DFT results

compound & space group & functional & result \\
\hline
LaBC$_{2}$N$_{2}$ & R$\bar{3}$m, #166 & DFT (r2SCAN) & V/N 18 Å³/atom \\
Th$_{4}$Ni$_{3}$Pt & Pmc2$_{1}$, #26 & DFT (r2SCAN) & magnetic moment per atom 0.0 Bohr magnetons per atom \\
RbLiMgSe$_{2}$ & I$\bar{4}$m2, #119 & HSEsol & computed bandgap energy 3.5 eV \\
CoNi$_{2}$Al$_{4}$ & P4/mmm, #123 & DFT (r2SCAN) & calculated density 5.16 g cm⁻³; cohesive energy E$_{c}$ 4.62 eV atom⁻¹; Fermi-level density of states 0.309 per eV per atom \\